Task: estimate the HSE06 result for Ni on the Y site in C-type Y2O3 (charge 0, spin 1/2, on the Y site with 6 O at a mean 2.28 Å, about Ci symmetry, nucleus: Y with 6 O at 2.24 to 2.33 Å, 3.96 Å from the atom with the most spin, mean of 2 alike) (remark: hardly checked against measurements for such a metal; the isotropic part lacks core polarization).
Answer: yttrium-89 principal hyperfine coupling closest to zero 0.31 MHz, yttrium-89 principal hyperfine coupling of intermediate magnitude 0.42 MHz and largest-magnitude principal value of the ⁸⁹Y hyperfine tensor 1.31 MHz

Task: estimate the HSE06 result for a N–Y defect pair (N(O)–Y(Zr)) in monoclinic ZrO2 (charge -1, spin 1/2, on the O site with 4 Zr at a mean 2.21 Å, about C1 symmetry, nucleus: Y with 6 O at 2.15 to 2.34 Å and 1 N at 2.46 Å, part of the defect, 2.46 Å from the atom with the most spin) (remark: this charge is never the stable one; the isotropic part lacks core polarization).
Answer: yttrium-89 principal hyperfine coupling closest to zero -9.95 MHz, yttrium-89 principal hyperfine coupling of intermediate magnitude -10.0 MHz and largest-magnitude principal value of the ⁸⁹Y hyperfine tensor -26.7 MHz

Task: estimate the HSE06 result for a W–Y defect pair (W(Hf)–Y(Zr)) in ZrHfO4 (space group #7) (polar orthorhombic phase, Hf and Zr in alternate (001) planes, charge -1, spin 1, about C1 symmetry, nucleus: Y with 8 O at 2.18 to 3.06 Å, part of the defect, 3.74 Å from the atom with the most spin) (remark: hardly checked against measurements for such a metal; the isotropic part lacks core polarization).
Answer: yttrium-89 principal hyperfine coupling closest to zero -0.02 MHz, yttrium-89 principal hyperfine coupling of intermediate magnitude -0.18 MHz and largest-magnitude principal value of the ⁸⁹Y hyperfine tensor -0.41 MHz